Computed values

Compound	Space group	Functional	Mixing enthalpy with respect to I41/a HfGeO$_{4}$ and I41/a ZrGeO$_{4}$ [meV per atom]
tetragonal ordered Hf$_{0.5}$Zr$_{0.5}$GeO$_{4}$	I-4	DFT (PBE)	0.320